r²SCAN+rVV10 with HSE06 band edges gives Si$_{3}$N$_{4}$ (10$\bar{1}$0) [P6$_{3}$/m] contacted by RuAl (100) [Pm$\bar{3}$m] (remark: this method failed a lab check: a barrier's change between two metals on one substrate) a Φ$_{Bn}$ of 3.20 eV and a Φ$_{Bp}$ of 2.59 eV.
r²SCAN+rVV10 with HSE06 band edges predicts that AsS$_{2}$ (100) [P2$_{1}$] contacted by Cu (100) [Fm$\bar{3}$m] (remark: this method failed a lab check: a barrier's change between two metals on one substrate) has a Φ$_{Bn}$ of 0.982 eV and a Φ$_{Bp}$ of 1.07 eV.